Computed values

Task: estimate the DFT-r2SCAN result for Sc2Zr4NbIr3 (space group P4/mbm).
Answer: ω_max(Γ) without LO-TO splitting 234 cm-1, lowest optic-mode frequency ω_opt,min 35 cm-1 and vibrational frequency of scandium moving in phase with its own copies 153 cm-1

Task: estimate the DFT-r2SCAN result for monoclinic Tl₂MoO₄ (thallium molybdate) (space group C2).
Answer: ω_max(Γ) without LO-TO splitting 897 cm-1, position of the strongest Raman peak between 120 and 400 cm⁻¹ 294 cm-1, Raman efficiency of the most intense line between 120 and 400 cm⁻¹ 205.5 10⁻⁹ per cm and steradian, differential Raman cross-section per unit volume summed over all non-LO lines between 120 and 400 cm⁻¹ 671.9 10⁻⁹ per cm and steradian and integrated intensity of the strongest Raman peak between 120 and 400 cm⁻¹ relative to the whole spectrum 14 %

Task: estimate the DFT-r2SCAN result for hexagonal Rh₅Y (space group P6/mmm).
Answer: ω_max(Γ) without LO-TO splitting 274 cm-1 and lowest optic-mode frequency ω_opt,min -38 cm-1

Task: estimate the DFT-r2SCAN result for zircon-type thorium germanate.
Answer: ω_max(Γ) without LO-TO splitting 827 cm-1, Raman efficiency of the most intense line between 700 and 1400 cm⁻¹ 115.7 10⁻⁹ per cm and steradian, differential Raman cross-section per unit volume summed over all non-LO lines between 700 and 1400 cm⁻¹ 242.4 10⁻⁹ per cm and steradian and integrated intensity of the strongest Raman peak between 700 and 1400 cm⁻¹ relative to the whole spectrum 27 %

Task: estimate the r2SCAN+rVV10 result for orthorhombic SnBrF (space group Pnma).
Answer: ω_max(Γ) without LO-TO splitting 320 cm-1, position of the strongest Raman peak between 120 and 400 cm⁻¹ 156 cm-1, Raman efficiency of the most intense line between 120 and 400 cm⁻¹ 1532.7 10⁻⁹ per cm and steradian, differential Raman cross-section per unit volume summed over all non-LO lines between 120 and 400 cm⁻¹ 1771.3 10⁻⁹ per cm and steradian and integrated intensity of the strongest Raman peak between 120 and 400 cm⁻¹ relative to the whole spectrum 56 %

Experiment gives YTaO4 (P2/c) a highest zone-centre phonon of 818 cm⁻¹ (M' (modified monoclinic), powder, Raman-active modes only, Raman spectroscopy).
Task: estimate the DFT-r2SCAN result for M'-type yttrium tantalate.
Answer: ω_max(Γ) without LO-TO splitting 815 cm-1, position of the strongest Raman peak between 120 and 400 cm⁻¹ 281 cm-1, Raman efficiency of the most intense line between 120 and 400 cm⁻¹ 101.0 10⁻⁹ per cm and steradian, differential Raman cross-section per unit volume summed over all non-LO lines between 120 and 400 cm⁻¹ 278.8 10⁻⁹ per cm and steradian and integrated intensity of the strongest Raman peak between 120 and 400 cm⁻¹ relative to the whole spectrum 14 %

Task: estimate the DFT-r2SCAN result for orthorhombic MoTiSi₄ (space group F222).
Answer: ω_max(Γ) without LO-TO splitting 456 cm-1, lowest optic-mode frequency ω_opt,min 198 cm-1 and root mean square phonon frequency ω_rms 295 cm-1

Q: What does r2SCAN+rVV10 give for rhombohedral CoKC₄O₄ (space group R3)?
A: The ω_max(Γ) without LO-TO splitting is 2049 cm-1.

Task: estimate the r2SCAN+rVV10 result for orthorhombic GeBrF (space group P2₁2₁2₁).
Answer: ω_max(Γ) without LO-TO splitting 439 cm-1, position of the strongest Raman peak between 120 and 400 cm⁻¹ 199 cm-1, Raman efficiency of the most intense line between 120 and 400 cm⁻¹ 1088.7 10⁻⁹ per cm and steradian, differential Raman cross-section per unit volume summed over all non-LO lines between 120 and 400 cm⁻¹ 1600.1 10⁻⁹ per cm and steradian and integrated intensity of the strongest Raman peak between 120 and 400 cm⁻¹ relative to the whole spectrum 38 %

Q: What does DFT-r2SCAN give for tetragonal Rh₂Li₃H₆ (space group I4/mmm)?
A: The ω_max(Γ) without LO-TO splitting is 1738 cm-1, the lowest optic-mode frequency ω_opt,min is 98 cm-1 and the vibrational frequency of hydrogen moving in phase with its own copies is 1065 cm-1.

Task: estimate the r2SCAN+U result for hexagonal perovskite barium nickelate.
Answer: ω_max(Γ) without LO-TO splitting 647 cm-1, frequency ω of the phonon with the highest Raman intensity 642 cm-1, dS/dΩ of the strongest Raman line with ω > 50 cm⁻¹ 1696.6 10⁻⁹ per cm and steradian, differential Raman cross-section per unit volume summed over all non-LO lines above 50 cm⁻¹ 3236.4 10⁻⁹ per cm and steradian and area fraction of the most intense Raman band among all bands above 50 cm⁻¹ (excluding longitudinal modes) 52 %

Task: estimate the DFT-r2SCAN result for paraelectric barium aluminate.
Answer: ω_max(Γ) without LO-TO splitting 970 cm-1, strongest IR peak wavenumber 842 cm-1, ratio of strongest-line to total infrared intensity (I_max/I_tot) 32 %, integrated intensity of the strongest infrared band 1364 km/mol per formula unit and total IR intensity per unit volume 40.59 km/mol per Å³

Q: What does r2SCAN+rVV10 give for trigonal Bi₂Ca₂Ba (space group P-3m1)?
A: The ω_max(Γ) without LO-TO splitting is 176 cm-1, the strongest IR peak wavenumber is 159 cm-1, the ratio of strongest-line to total infrared intensity (I_max/I_tot) is 50 %, the integrated intensity of the strongest infrared band is 397 km/mol per formula unit and the total IR intensity per unit volume is 3.98 km/mol per Å³.

Q: What does r2SCAN+rVV10 give for trigonal Mg₂CaBr₆ (space group P-31m)?
A: The ω_max(Γ) without LO-TO splitting is 277 cm-1, the position of the strongest Raman peak between 120 and 400 cm⁻¹ is 146 cm-1, the Raman efficiency of the most intense line between 120 and 400 cm⁻¹ is 169.2 10⁻⁹ per cm and steradian, the differential Raman cross-section per unit volume summed over all non-LO lines between 120 and 400 cm⁻¹ is 177.4 10⁻⁹ per cm and steradian and the integrated intensity of the strongest Raman peak between 120 and 400 cm⁻¹ relative to the whole spectrum is 89 %.

Task: estimate the DFT-r2SCAN result for cubic Be₃SrP₃ (space group Pm-3n).
Answer: ω_max(Γ) without LO-TO splitting 617 cm-1, lowest optic-mode frequency ω_opt,min 59 cm-1 and vibrational frequency of strontium moving in phase with its own copies 64 cm-1

Q: What does DFT-r2SCAN give for tetragonal NbSiP (space group P4/nmm)?
A: The ω_max(Γ) without LO-TO splitting is 457 cm-1, the lowest optic-mode frequency ω_opt,min is 104 cm-1 and the root mean square phonon frequency ω_rms is 277 cm-1.

Task: estimate the r2SCAN+rVV10 result for Cs2TeF6 (space group Fm-3m).
Answer: ω_max(Γ) without LO-TO splitting 511 cm-1

Q: What does DFT-r2SCAN give for monoclinic BaN₃Br (space group P2₁/m)?
A: The ω_max(Γ) without LO-TO splitting is 2135 cm-1, the position of the strongest Raman peak between 120 and 400 cm⁻¹ is 193 cm-1, the Raman efficiency of the most intense line between 120 and 400 cm⁻¹ is 279.2 10⁻⁹ per cm and steradian, the differential Raman cross-section per unit volume summed over all non-LO lines between 120 and 400 cm⁻¹ is 613.1 10⁻⁹ per cm and steradian and the integrated intensity of the strongest Raman peak between 120 and 400 cm⁻¹ relative to the whole spectrum is 35 %.

Task: estimate the r2SCAN+rVV10 result for hexagonal BeCsBr₃ (space group P6₃/mmc).
Answer: ω_max(Γ) without LO-TO splitting 643 cm-1, position of the strongest Raman peak between 120 and 400 cm⁻¹ 207 cm-1, Raman efficiency of the most intense line between 120 and 400 cm⁻¹ 86.4 10⁻⁹ per cm and steradian, differential Raman cross-section per unit volume summed over all non-LO lines between 120 and 400 cm⁻¹ 86.4 10⁻⁹ per cm and steradian and integrated intensity of the strongest Raman peak between 120 and 400 cm⁻¹ relative to the whole spectrum 64 %

Task: estimate the DFT-r2SCAN result for orthorhombic ErSi (erbium monosilicide) (space group Cmcm).
Answer: ω_max(Γ) without LO-TO splitting 350 cm-1, lowest optic-mode frequency ω_opt,min 115 cm-1 and root mean square phonon frequency ω_rms 214 cm-1

Q: What does DFT-r2SCAN give for monoclinic AlCsS₂ (space group C2/c)?
A: The ω_max(Γ) without LO-TO splitting is 526 cm-1, the position of the strongest Raman peak between 120 and 400 cm⁻¹ is 367 cm-1, the Raman efficiency of the most intense line between 120 and 400 cm⁻¹ is 182.2 10⁻⁹ per cm and steradian, the differential Raman cross-section per unit volume summed over all non-LO lines between 120 and 400 cm⁻¹ is 358.6 10⁻⁹ per cm and steradian and the integrated intensity of the strongest Raman peak between 120 and 400 cm⁻¹ relative to the whole spectrum is 43 %.

Task: estimate the DFT-r2SCAN result for K2ThWO6 (space group Fm-3m).
Answer: ω_max(Γ) without LO-TO splitting 892 cm-1, position of the strongest Raman peak between 120 and 400 cm⁻¹ 398 cm-1, Raman efficiency of the most intense line between 120 and 400 cm⁻¹ 67.8 10⁻⁹ per cm and steradian, differential Raman cross-section per unit volume summed over all non-LO lines between 120 and 400 cm⁻¹ 82.3 10⁻⁹ per cm and steradian and integrated intensity of the strongest Raman peak between 120 and 400 cm⁻¹ relative to the whole spectrum 21 %

Q: What does DFT-r2SCAN give for LaInMo2O8 (space group P4/nnc)?
A: The ω_max(Γ) without LO-TO splitting is 929 cm-1.

Task: estimate the DFT-r2SCAN result for tetragonal TiCaN₂ (space group P4/nmm).
Answer: ω_max(Γ) without LO-TO splitting 847 cm-1, lowest optic-mode frequency ω_opt,min 129 cm-1 and root mean square phonon frequency ω_rms 403 cm-1